First-principles data

the gas-phase reaction Pd(OAc)2 → Pd(OAc) + OAc by ωB97M-V//PBE0-D3(BJ) (remark: not checked against measurements) -> BDE_298 333.0 kJ mol⁻¹, Gibbs energy change on reaction at 298 K and 1 bar 269 kJ mol⁻¹, Gibbs energy change on reaction at 500 K and 1 bar 224 kJ mol⁻¹, Gibbs energy change on reaction at 700 K and 1 bar 180 kJ mol⁻¹